Computed values

LiInF2 (P4/mmm) / SevenNet-0 (machine-learned potential) / volume 18.3 Å³/atom
MnFe2Pd2Ni7 (Pmm2), -1.6% uniaxial strain along [010] / SevenNet-l3i5 (machine-learned potential) / volume 12.0 Å³/atom